thermal ALD of Co on Co(0001) from Co(CH2CHCH2)(CO)3, then O2, then NH3 (doses: 10 Pa for 2 s then 100 Pa for 10 s then 100 Pa for 10 s, with 5 s purges) was studied in a mean-field microkinetic model on optB88-vdW//rev-vdW-DF2 (worse than guessing on published processes) (remark: this model missed its lab check; the model has no sink for the precursor's carbon, so any that stays limits growth; saturation is unsure, as dense layers rebuild the surface; self-limited growth), where its net per-cycle Co growth at 200 °C equals 6.9 atoms/nm², its net per-cycle Co growth at 300 °C equals 6.0 atoms/nm² and its net per-cycle Co growth at 400 °C equals 7.0 atoms/nm². Within a mean-field microkinetic model on optB88-vdW//rev-vdW-DF2 (worse than guessing on published processes), CoSi2 thermal ALD with alternating Co2(CO)8 and SiH3CH3 pulses, Co2(CO)8 first, on Si-terminated CoSi2(111) (doses: 10 Pa for 2 s then 100 Pa for 10 s, with 5 s purges) (remark: this model missed its lab check; growth from the precursor alone may be false; the model has no sink for the precursor's carbon, so any that stays limits growth; saturation is unsure, as dense layers rebuild the surface; no growth of CoSi2; that may be false, as this functional puts deposition too far uphill) is found to have a net per-cycle Co growth at 100 °C of 0.00 atoms/nm² and a net per-cycle Si growth at 100 °C of 0.00 atoms/nm².